Compound; Symmetry; Method; Cell volume per atom [Å^3/atom]
K2Li3In3O7; P31m; r2SCAN; 12.9
Na2PbP4O12; I4/mcm, no. 140; r2SCAN; 13.3
PbHgCl4; I41/a; HSE06+D3; 26.9
SrZnAs2; Pnma; r2SCAN; 23.1
BaMn(BO3)2; R-3, no. 148; r2SCAN; 11.7
GdBiF6; P21/m, no. 11; r2SCAN; 13.0
PmNiO3; P21/m, no. 11; r2SCAN+U; 11.2
LaVSe3; Cmcm, no. 63; PBE; 23.1
CsTlO2; I-42d; r2SCAN+rVV10; 21.3
TlCoMn3O8; R-3m, no. 166; r2SCAN+rVV10; 14.1
ZnWN2; P63mc, no. 186; r2SCAN; 10.5
Ni2MnF6; P-421m, no. 113; r2SCAN+U; 11.8
YAuO2; P63/mmc, no. 194; PBE; 16.8
BaPbBr4; Pmc21; r2SCAN+rVV10; 31.9
GdCo4B; P6/mmm, no. 191; r2SCAN; 12.4
NaCrCl3; Cc, no. 9; r2SCAN+U; 22.9